{"formula": "antipolar orthorhombic (Pbca) ZrO2 with Al on 6.25% of the cation sites and Ta on 6.25% of the cation sites", "case": "clamped to the polar phase's (001) plane at +2% biaxial strain, in its own lowest orientation, one quasi-random Zr28Al2Ta2O64 cell", "xc": "PBEsol", "remark": "not checked against measurements", "excess energy over the monoclinic thin film [meV per formula unit]": 91.7}
{"formula": "H loss from Nb(CH3)3Cl2* to give Nb(CH2)(CH3)2Cl2* and H* on the Si-terminated (10-12) facet of NbSi2 already carrying 7.8 Cl adatoms per nm²", "case": "1.53 nm² cell", "xc": "harmonic transition-state theory on RPBE//rev-vdW-DF2", "remark": "the surface itself rearranges; an adsorbed state may be short-lived; the layer has a lower arrangement that the search missed; the layer rearranges into a higher form than its reference, and a lower one may exist; may be too fast, as any rise to the separated fragments isn't counted; the reactant is unbound in this method, so this means little", "log10 of the forward rate coefficient in s⁻¹ at 200 °C": -36.3, "log10 of the forward rate coefficient in s⁻¹ at 300 °C": -28.7, "log10 of the forward rate coefficient in s⁻¹ at 400 °C": -23.3}
{"formula": "an extra Rh atom in amorphous Ta3N5", "case": "charge +3, mean over cells", "xc": "r²SCAN", "remark": "a learned potential made the glass", "Bader charge of Rh in the initial state of the migration [e]": 0.96, "M_tot at the migration IS [Bohr magnetons]": 0.0, "minimum Rh–neighbour separation at the beginning of the migration path [angstrom]": 1.96, "strain energy of the glass in the initial state of migration [eV]": 2.48}
{"formula": "the transition state of the gas-phase ligand exchange SiH2I2 + SiCl(CH3)3 → SiHClI2 + SiH(CH3)3", "case": "singlet path", "xc": "ωB97X-D3(BJ)", "r(Si–H) for the bond being broken [angstrom]": 1.53, "MBO of the breaking Si–H bond": 0.60, "r(Si–Cl) for the bond being broken [angstrom]": 2.58, "MBO of the breaking Si–Cl bond": 0.40, "distance between the Si and Cl atoms of the bond being made [angstrom]": 2.34, "MBO(Si···Cl) for the bond being formed": 0.69}
{"formula": "amorphous ternary oxide containing gallium and zinc in a mole ratio of 1 to 5", "case": "Zn atom (bonded to 4 O; 3.88 Å from the defect) at an O vacancy (charge 0; the missing O was bonded to 1 Ga and 3 Zn; nearest metals Ga at 1.4 Å, Zn at 1.7 Å, Zn at 2.0 Å, Zn at 2.3 Å and Zn at 3.4 Å)", "xc": "HSE06 on r²SCAN geometries", "remark": "such values missed their lab check; a learned potential made the glass", "zinc-67 quadrupolar coupling C_Q [MHz]": -19.0}
{"formula": "a single Ag adatom on Rh(111) under 1.5% of biaxial tension", "xc": "PBEsol", "adatom–Rh bond length (shortest) at the most stable site [angstrom]": 2.68, "vertical distance above the outermost atom of the clean surface, at the minimum-energy site [angstrom]": 2.15, "Bader charge at the preferred adsorption site [e]": 0.11, "unsigned Hirshfeld spin moment of the adatom in its ground-state adsorption site [Bohr magnetons]": 0.00, "hcp-site energy referenced to the fcc site [eV]": 0.030}
{"formula": "amorphous ternary oxide containing indium and zinc in a mole ratio of 2 to 1", "case": "Zn atom (bonded to 5 O at 1.98 to 2.21 Å), defect-free, quenched sample 3", "xc": "r²SCAN with semicore states", "remark": "such values missed their lab check; a learned potential made the glass", "zinc-67 quadrupolar coupling C_Q [MHz]": -12.5}
{"formula": "bare cubic TaN(100), distorted", "case": "S atom (bonded to H and C, and to Ta of the surface) of intact adsorbed MeSH, coverage 0.65 per nm²", "xc": "PBEsol ΔSCF on r²SCAN+rVV10 geometries", "remark": "its lab check passed, but had no case like this; the thin slab distorts; the surface is metastable, as it has a lower form; the slab is probably too thin, so it may be 0.4 eV off", "S 2p3/2 core-level binding energy relative to E_F (calibrated against one experimental peak) [eV]": 164.33}
{"formula": "TiAl3", "sg": "I4/mmm", "case": "ruthenium diffusion via vacancies, starting from Ru on Al's site and a vacancy of Al, whose lowest pair has Ru moved to Ti's site, rich limits set by the pure elements or spontaneous vacancies, ignoring other compounds", "xc": "optB86b-vdW on r²SCAN geometries", "remark": "the same calculation in r2SCAN missed its lab check; an upper bound; diffusion in real samples may be far faster", "E_a for diffusion, equilibrium c_v, Ti-rich [eV]": 2.55, "E_a for diffusion, equilibrium c_v, Al-rich [eV]": 3.09}
{"formula": "interstitial hydrogen in amorphous indium aluminum zinc oxide (In:Al:Zn = 3:1:2)", "case": "charge +1, as a hydroxyl whose O is bonded to In at 2.14 Å, In at 2.21 Å, In at 2.57 Å, with the next O 1.47 Å from H", "xc": "r²SCAN", "remark": "a learned potential made the glass; this method's wavenumbers just missed their lab check", "calculated harmonic O-H stretch frequency [1/cm]": 2328, "R_O-H [angstrom]": 1.040, "Bader charge of the hydrogen atom [e]": 0.63}
{"formula": "6-atom Cu nanocluster on the (101) face of α-cristobalite SiO2 carrying 2.4 Me3SiO groups/nm² and 2.4 OH groups/nm²", "case": "lowest form found, unreacted with the surface", "xc": "rev-vdW-DF2", "remark": "the same calculation in r2SCAN+rVV10 missed its lab check; may include a change of the surface itself; an atom lies within the surface; rests on an intact structure that is metastable against reacting with the surface", "ΔE of fission into supported clusters of size 4 and 2 [eV]": 1.60, "ΔE of fission into supported clusters of size 3 and 3 [eV]": 2.75}
{"formula": "amorphous ternary oxide containing gallium and zinc in a mole ratio of 5 to 1", "case": "O atom (bonded to 3 Ga; 3.08 Å from the defect) at an O vacancy (charge +2; the missing O was bonded to 3 Ga; nearest metals Ga at 1.6 Å, Ga at 2.2 Å, Ga at 2.6 Å, Ga at 3.3 Å and Ga at 3.4 Å)", "xc": "LAK on r²SCAN geometries", "remark": "such values missed their lab check; a learned potential made the glass; includes a lasting rearrangement of the glass", "¹⁷O QCC (C_Q) [MHz]": 4.51}
{"formula": "(0001) surface of β-Si3N4 bearing 6.0 NH2 and 6.0 NH per square nanometer", "case": "band of the antisymmetric N-H stretch of NH2 bonded to Hf (one mode per cell) at the reacting site before the step N-HfCl2(NH2)* + NH3 → N-HfCl(NH2)2* + HCl (earlier: HfCl4 binds at N-H and loses Cl as HCl, then NH3 replaces the grafted group's Cl with NH2, releasing HCl), 1.5 nm² cell", "xc": "rev-vdW-DF2", "remark": "not checked against measurements", "IR intensity per cell with the field normal to the surface [km/mol]": 0.1}
{"formula": "heavily Ge-doped InAlP2 (P-4m2) with 6.25% substitution on the Al sublattice (6.8×10²⁰ cm⁻³)", "case": "ordered alloy, periodic array of neutral dopants, at the undoped r2SCAN lattice, no spin-orbit coupling", "xc": "LAK on r²SCAN geometries", "remark": "not checked against measurements", "undoped-host energy of the Γ–Z conduction valley 0.21 of the way from Γ toward Z, measured from the CBM [eV]": 0.137, "change on doping in the energy of the conduction valley at 0.21 of the way from Γ to Z relative to the band edge [eV]": -0.044, "E_C,R − E_CBM (undoped host) [eV]": 0.323, "shift on doping of the R conduction valley relative to the conduction band minimum [eV]": 0.012}
{"formula": "Si-Si bond-cleavage reaction of SiH2(NH2)-SiH3 with OH⁻ in aqueous medium (Si-rich silicon nitride cluster model)", "case": "3 further explicit waters, etchant at 1 mol/L, associative path", "xc": "ωB97M-V/SMD//B3LYP-D4", "remark": "this method missed its lab check", "ΔG(separated reactants → product complex) at 25 °C [kJ mol⁻¹]": -98.8}
{"formula": "Al(C2H5)Cl2(a) → AlCl2(a) + C2H5(a), RuAl(110), Al/Ru termination", "xc": "rev-vdW-DF2", "remark": "this method missed its lab check", "reaction barrier measured from the adsorbed reactant [eV]": 0.41, "E_TS − E(gas-phase reactant) [eV]": -1.96}
{"formula": "breaking of the Si-Ge bond in a cluster model of SiGe, SiH2(GeH3)-GeH3, on reaction with F⁻ in the aqueous phase", "case": "6 further explicit waters, etchant at 1 mol/L, associative path", "xc": "LC-ωPBE-D3(BJ)/SMD//B3LYP-D4", "remark": "this method missed its lab check", "ΔG(separated reactants → product complex) at 25 °C [kJ mol⁻¹]": -14.8}
{"formula": "an antiparallel bilayer of CdI2-type ZnBr2 on ZrSe2 in AbC BaC stacking", "case": "sites lettered from the bottom, anions in capitals, strained to a common lattice", "xc": "HSE06 on r²SCAN+rVV10 geometries", "remark": "not checked against measurements", "computed energy band gap [eV]": 1.09}
{"formula": "α-Al2O3", "sg": "R-3c", "case": "chlorine–silicon complex (Cl(O)–Si(Al)), charge +1, spin 1/2, about C1 symmetry, nucleus: O with 3 Al at 1.80 to 1.94 Å, 2.42 Å from the atom with the most spin", "xc": "r²SCAN on HSE06 geometries", "remark": "this charge is never the stable one", "¹⁷O quadrupole coupling constant [MHz]": 2.22, "integrated spin magnetization in the atom's Voronoi volume [electrons]": 0.080}
{"formula": "amorphous HfO2 surface at a coverage of 6.7 OH per nm²", "case": "surface Hf atom (bonded to 6 O, and to Cl of the adsorbate; 3.1 Å below the adsorbate-free surface's top heavy atom) beside the adsorbed product of the step O-H* + TaCl5 → O-TaCl4* + HCl, coverage 0.84 per nm²", "xc": "r²SCAN ΔSCF on r²SCAN+rVV10 geometries", "remark": "its lab check passed, but had no case like this; one small patch, and a learned potential made the glass; its calibration, in a metal, may not carry over; the product may have lower forms; less sure for a transition metal in a compound", "Hf 4f7/2 core-level binding energy (CLBE, from the surface's pre-adsorption vacuum level, aligned to one measured peak) [eV]": 21.07}
{"formula": "monoclinic ZrO2", "sg": "P21/c", "case": "germanium–germanium complex (Ge(Zr)–Ge(Zr)), charge +1, spin 1/2, about Ci symmetry, nucleus: Zr with 7 O at 2.05 to 2.30 Å, 4.52 Å from the atom with the most spin, mean of 2 alike", "xc": "r²SCAN on HSE06 geometries", "remark": "the isotropic part is numerically unsure by about 3 MHz; the isotropic part lacks core polarization; in a test radical the isotropic part was over 25% off the all-electron value", "a_iso(⁹¹Zr) [MHz]": -0.71}
{"formula": "amorphous ternary oxide containing indium and zinc in a mole ratio of 1 to 2", "case": "O atom (bonded to 2 In and 2 Zn; 3.86 Å from the defect) at an O vacancy (charge +2; the missing O was bonded to 1 In and 3 Zn; nearest metals Zn at 2.5 Å, In at 2.8 Å, Zn at 2.9 Å, Zn at 3.0 Å and Zn at 3.1 Å)", "xc": "r²SCAN", "remark": "such values missed their lab check; a learned potential made the glass", "¹⁷O QCC (C_Q) [MHz]": -2.45, "asymmetry η_Q of the quadrupole coupling tensor": 0.36}
{"formula": "fluorinated rutile SnO2(110), with 9.3 F per nm²", "case": "reaction Sn* + 4 F* + 2 N2H4(g) → Sn vacancy + SnF4(N2H4)2(g) at a top Sn atom (originally bonded to 5 O and 1 F), 1.29 nm² cell", "xc": "RPBE//r²SCAN+rVV10", "remark": "not checked against measurements; sensitive to the slab's thickness", "overall ΔE per removed atom [eV]": 0.95}
{"formula": "C", "sg": "Fd-3m", "case": "Al on C's site next to Mg on C's site, charge -1, atom: C with 3 C at 1.51 to 1.52 Å and 1 Al at 1.87 Å, 1.9 Å from the defect", "xc": "r²SCAN ΔSCF", "remark": "such values missed their lab check; one k-point can split like atoms by about 0.3 eV", "ΔBE(C 1s) vs. defect-free bulk [eV]": -3.22, "C 1s initial-state CLS vs. defect-free bulk [eV]": -3.30, "final-state term of the C 1s CLS (referenced to the defect-free bulk) [eV]": 0.08}